Calculated properties

r2SCAN meta-GGA predicts that ScCu2InO4 (P-3m1) has a lowest optical phonon at the zone centre (negative if imaginary) of 45.84 cm⁻¹.

MACE-MPA-0 (machine-learned potential) predicts that ZrTaCSi (P4/mmm) has an elastic constant C44 of 63.85 GPa, a Poisson's ratio (Hill average) of 0.257, a longitudinal speed of sound in a polycrystal of 5.950 km/s, a transverse speed of sound in a polycrystal of 3.405 km/s and an elastic Debye temperature of 455.6 K.